Task: estimate the optB88-vdW result for Pt_Cu in tetragonal La2Ni3CuAs4 in P-4m2 (on 1 of 4 sublattice sites).
Answer: density of states within about 0.4 eV of the Fermi energy 0.399 states/eV per atom